{"formula": "pristine W(110)", "case": "surface W atom (bonded to H and 10 W, and to C of the adsorbate; level with the adsorbate-free surface's top heavy atom; one of 2 alike) beside the adsorbed product of the step NMe2* → MeN=CH2* + H* (earlier: NMe2 is adsorbed alone), coverage 0.88 × 10¹⁴ cm⁻²", "xc": "PBEsol ΔSCF on r2SCAN+rVV10 geometries", "remark": "its lab check passed, but had no case like this; the product may have lower forms", "BE(W 4f7/2) relative to the Fermi edge with single-line experimental calibration [eV]": 31.27, "binding energy offset of the tungsten 4f7/2 photoemission peak from the substrate's own peak [eV]": -0.12}